With r2SCAN on r2SCAN+rVV10 geometries, we obtain for a C atom (bonded to 3 H and N; C-N 1.44 Å; one of 2 alike) of intact adsorbed Ti(NMe2)4 on bare RuAl (110) substrate (coverage 1.00 × 10¹⁴ cm⁻²) a Bader atomic charge q(C) in the electronic ground state of 0.37 e, a Bader charge on core-ionised C, counting the hole's positive charge of -0.74 e and an extra electrons in the adsorbate's Bader volumes with the core hole relative to the ground state (overestimate of charge transfer) of 0.60.
Calculations on a C atom (bonded to 3 H and N; one of 8 alike) of intact adsorbed Hf(NMe2)4 on bare TiN (100) substrate (coverage 0.86 × 10¹⁴ cm⁻²) with r2SCAN on r2SCAN+rVV10 geometries (remark: the hole is probably overscreened in this small cell) yield a Bader charge on core-ionised C, counting the hole's positive charge of -0.80 e and an extra electrons in the adsorbate's Bader volumes with the core hole relative to the ground state (overestimate of charge transfer) of 0.62.
Calculations on a C atom (bonded to H, 2 C and Hf; one of 5 alike) of intact adsorbed HfCp(NMe2)3 on pristine W(110) (coverage 0.88 × 10¹⁴ cm⁻²) with r2SCAN on r2SCAN+rVV10 geometries yield a Bader atomic charge q(C) in the electronic ground state of -0.15 e and a difference between the highest and lowest initial-state C 1s shifts of like atoms of 0.12 eV.
Calculations on a C atom (bonded to 2 H, C and S) of intact adsorbed HexSH on dried non-crystalline SiO2 with strained, surface-exposed Si and free OH at an areal density of 1.4 nm⁻² (coverage 0.69 × 10¹⁴ cm⁻²) with r2SCAN on r2SCAN+rVV10 geometries (remark: one small patch, and a learned potential made the glass; the surface is metastable, as it has a lower form) yield a Bader atomic charge q(C) in the electronic ground state of -0.11 e, a Bader charge on core-ionised C, counting the hole's positive charge of -1.07 e and an extra electrons in the adsorbate's Bader volumes with the core hole relative to the ground state (overestimate of charge transfer) of 0.12.
With r2SCAN on r2SCAN+rVV10 geometries, we obtain for a C atom (bonded to H, 2 C and Hf; one of 10 alike) of intact adsorbed HfCp2Cl2 on O-precovered Ru(0001) (0.25 ML, hcp sites, 2×2) (coverage 0.99 × 10¹⁴ cm⁻²) a Bader atomic charge q(C) in the electronic ground state of -0.16 e, a Bader charge on core-ionised C, counting the hole's positive charge of -1.28 e, an extra electrons in the adsorbate's Bader volumes with the core hole relative to the ground state (overestimate of charge transfer) of 0.51 and a difference between the highest and lowest initial-state C 1s shifts of like atoms of 0.33 eV.
With r2SCAN on r2SCAN+rVV10 geometries, we obtain for a C atom (in C3NiO3; bonded to O and Ni; one of 2 alike) of reacted Ni(CO)4 (split into C3NiO3 (on Ni and Si) and CO (on Ni)) on bare, unpassivated NiSi(010) (space group No. 62, Pnma setting, b shortest) (coverage 0.89 × 10¹⁴ cm⁻²) (remark: the thin slab distorts; the surface is metastable, as it has a lower form; other products may be lower) a Bader atomic charge q(C) in the electronic ground state of 0.99 e, a Bader charge on core-ionised C, counting the hole's positive charge of 0.32 e and an extra electrons in the adsorbate's Bader volumes with the core hole relative to the ground state (overestimate of charge transfer) of 0.98.
Calculations on a C atom (bonded to H, 2 C and Pt, and to Al of the surface) of intact adsorbed Pt(MeCp)Me3 on bare α-Al2O3(0001) (coverage 0.73 per nm²) with r2SCAN on r2SCAN+rVV10 geometries yield a Bader atomic charge q(C) in the electronic ground state of -0.43 e, a Bader charge on core-ionised C, counting the hole's positive charge of -1.36 e and an extra electrons in the adsorbate's Bader volumes with the core hole relative to the ground state (overestimate of charge transfer) of 0.09.
Calculations on a C atom (bonded to 3 H and N; one of 6 alike) of intact adsorbed SiH(NMe2)3 on clean CoSi2(111) with the surface stacking sequence Si/Co/Si (coverage 0.91 × 10¹⁴ cm⁻²) with r2SCAN on r2SCAN+rVV10 geometries (remark: at best metastable, as a reacted form is lower; the hole is probably overscreened in this small cell) yield a Bader charge on core-ionised C, counting the hole's positive charge of -0.86 e and an extra electrons in the adsorbate's Bader volumes with the core hole relative to the ground state (overestimate of charge transfer) of 0.42.
Calculations on a C atom (bonded to 3 H and C) of gaseous ethylmethylamine (HNEtMe) (single molecule in vacuum) with r2SCAN on r2SCAN+rVV10 geometries yield a Bader atomic charge q(C) in the electronic ground state of 0.05 e and a Bader charge on core-ionised C, counting the hole's positive charge of -1.08 e.
Calculations on a C atom (bonded to 2 C and N) of intact adsorbed aniline on a-InGaZnO4 functionalized with OH at 6.9 groups/nm² (coverage 0.86 × 10¹⁴ cm⁻²) with r2SCAN on r2SCAN+rVV10 geometries (remark: one small patch, and a learned potential made the glass; the surface is metastable, as it has a lower form) yield a Bader atomic charge q(C) in the electronic ground state of 0.20 e, a Bader charge on core-ionised C, counting the hole's positive charge of -0.88 e and an extra electrons in the adsorbate's Bader volumes with the core hole relative to the ground state (overestimate of charge transfer) of 0.13.
Calculations on a C atom (in C6H16NSi; bonded to 3 H and C; one of 4 alike) of reacted SiH3(NiPr2) (split into C6H16NSi (on O) and H (on Mo)) on Mo(110) surface with a 1/2 ML (2×1) oxygen overlayer in threefold sites (coverage 0.89 × 10¹⁴ cm⁻²) with r2SCAN on r2SCAN+rVV10 geometries (remark: other products may be lower) yield a Bader atomic charge q(C) in the electronic ground state of -0.03 e and a difference between the highest and lowest initial-state C 1s shifts of like atoms of 0.09 eV.
Calculations on a C atom (in C2H3O2; bonded to 2 O and C) of reacted acetic acid (split into C2H3O2 (on Zr) and H (on O)) on bare, unpassivated (-111) surface of the monoclinic polymorph of ZrO2 (coverage 0.75 × 10¹⁴ cm⁻²) with r2SCAN on r2SCAN+rVV10 geometries (remark: other products may be lower) yield a Bader atomic charge q(C) in the electronic ground state of 1.65 e.
Calculations on a C atom (bonded to O and Mo; one of 5 alike) of intact adsorbed Mo(CO)6 on monoclinic HfO2(-111) hydroxylated to 2.3 bridged and 2.3 terminal OH groups/nm² (coverage 0.76 × 10¹⁴ cm⁻²) with r2SCAN on r2SCAN+rVV10 geometries (remark: a bond of the surface opens) yield a Bader atomic charge q(C) in the electronic ground state of 0.79 e, a Bader charge on core-ionised C, counting the hole's positive charge of 0.22 e, an extra electrons in the adsorbate's Bader volumes with the core hole relative to the ground state (overestimate of charge transfer) of 0.18 and a difference between the highest and lowest initial-state C 1s shifts of like atoms of 0.53 eV.
With r2SCAN on r2SCAN+rVV10 geometries, we obtain for a C atom (in C10H8Ru; bonded to H, 2 C and Ru; C-C 1.42 to 1.43 Å, C-Ru 2.18 Å; one of 4 alike) of reacted RuCp2 (split into C10H8Ru (on Ir) and 2 × H (on Ir)) on pristine Ir(111) (coverage 0.98 × 10¹⁴ cm⁻²) (remark: other products may be lower; a charge-transfer final state, so the main line may lie higher) a Bader charge on core-ionised C, counting the hole's positive charge of -1.21 e and an extra electrons in the adsorbate's Bader volumes with the core hole relative to the ground state (overestimate of charge transfer) of 0.77.
Calculations on a C atom (in C4H12NSi; bonded to 3 H and Si; one of 2 alike) of the adsorbed product of the step N-H* + SiMe2(NMe2)2 → N-SiMe2(NMe2)* + HNMe2 on (0001) surface of β-Si3N4 with NH2 and NH coverages of 6.0 and 6.0 nm⁻² (coverage 0.67 × 10¹⁴ cm⁻²) with r2SCAN on r2SCAN+rVV10 geometries (remark: the product may have lower forms) yield a Bader atomic charge q(C) in the electronic ground state of -0.72 e, a Bader charge on core-ionised C, counting the hole's positive charge of -1.43 e and an extra electrons in the adsorbate's Bader volumes with the core hole relative to the ground state (overestimate of charge transfer) of 0.11.
With r2SCAN on r2SCAN+rVV10 geometries, we obtain for a C atom (in C6H16HfN2; bonded to 3 H and C; one of 2 alike) of the adsorbed product of the step O-H* + O-Hf(NEtMe)3* → (O)2Hf(NEtMe)2* + HNEtMe (earlier: Hf(NEtMe)4 binds at O-H and loses NEtMe as HNEtMe) on hydroxylated h-La2O3(0001) with 10.0 OH nm⁻² (coverage 0.83 × 10¹⁴ cm⁻²) (remark: one of several forms of this termination; the surface is metastable, as it has a lower form; the product may have lower forms) a Bader atomic charge q(C) in the electronic ground state of 0.01 e and a difference between the highest and lowest initial-state C 1s shifts of like atoms of 0.19 eV.